{"compound": "Ti2SiN", "space_group": "P6_3/mmc, hexagonal", "method": "DFT (r2SCAN)", "density [g/cm³]": 4.68, "energy above competing phases [meV/atom]": 59, "cohesive energy [eV/atom]": 6.02, "states at Fermi level [per eV per atom]": 0.32}
{"compound": "TiPd3In", "space_group": "P4/mmm", "method": "DFT (r2SCAN)", "density [g/cm³]": 9.90, "energy above competing phases [meV/atom]": 44, "cohesive energy [eV/atom]": 4.46, "states at Fermi level [per eV per atom]": 0.46}